[G₀W₀@r2SCAN] Mg2ZnSeS2 (Cmc21, orthorhombic), against: ZnSe: theoretical G₀W₀ gap = 4.62 eV
[G₀W₀@r2SCAN] Al2Te3 (Cc): theoretical G₀W₀ gap = 2.63 eV [observed: Al2Te3 (phase not stated): band gap = 2.4 eV]
[G₀W₀@r2SCAN] Dy3NSe3 (Pnma) (remark: 4f levels left out): theoretical G₀W₀ gap = 2.37 eV
[G₀W₀@r2SCAN] monazite-type LaAsO4 (P21/c): theoretical G₀W₀ gap = 7.35 eV
[G₀W₀@r2SCAN] InSiSe3 (P-31m): theoretical G₀W₀ gap = 1.87 eV
[G₀W₀@r2SCAN] Mg2GaPN4 (Pmn21): theoretical G₀W₀ gap = 4.67 eV
[G₀W₀@r2SCAN] palmierite-type Ba3Nb2O8 (R-3m): theoretical G₀W₀ gap = 6.76 eV
[G₀W₀@r2SCAN] ZnGa2GeAs4 (I-42m, tetragonal): theoretical G₀W₀ gap = 1.32 eV
[G₀W₀@r2SCAN] double perovskite NaBa2IO6: theoretical G₀W₀ gap = 5.26 eV
[G₀W₀@r2SCAN] Sr6ScAl(BO3)6 (R-3, rhombohedral): theoretical G₀W₀ gap = 8.18 eV
[G₀W₀@r2SCAN] Na2AsSe2S (C2/m, monoclinic): theoretical G₀W₀ gap = 2.70 eV
[G₀W₀@r2SCAN] K2AsP2 (Fmmm, orthorhombic): theoretical G₀W₀ gap = 1.70 eV
[G₀W₀@r2SCAN] BaSeO4 (I41/a): theoretical G₀W₀ gap = 7.29 eV
[G₀W₀@r2SCAN] CdAl4P4Se (R3m): theoretical G₀W₀ gap = 2.66 eV
[G₀W₀@r2SCAN] SrBi2O6 (P-31m, trigonal): theoretical G₀W₀ gap = 3.12 eV [observed: optical gap = 2.0 eV (diffuse reflectance)]
[G₀W₀@r2SCAN] BiGaO3 (Pcca): theoretical G₀W₀ gap = 3.49 eV